Within r2SCAN+rVV10, a Si atom (bonded to 3 O and C, and to N of the surface) of intact adsorbed Si(nPr)(OMe)3 on pristine TiN(100) (coverage 0.56 per nm²) is found to have a smallest bond length d(Si–O) of 1.71 Å, a max. Si-O bond distance of 1.83 Å, a silicon–carbon bond length of 1.90 Å, a Si(adsorbate)-N(surface) bond distance of 1.78 Å and a height h above the top non-H atom of the adsorbate-free slab of 2.0 Å.
A Si atom (in a molecule with no bond to the surface; bonded to 3 O and C) of intact adsorbed (3-aminopropyl)triethoxysilane on (0001)-oriented β-Si3N4 with surface concentrations of 6.0 × 10¹⁴ NH2/cm² and 6.0 × 10¹⁴ NH/cm² (coverage 0.67 per nm²) was studied in r2SCAN+rVV10, where its smallest bond length d(Si–O) equals 1.63 Å, its max. Si-O bond distance equals 1.64 Å, its silicon–carbon bond length equals 1.85 Å and its height h above the top non-H atom of the adsorbate-free slab equals 3.4 Å.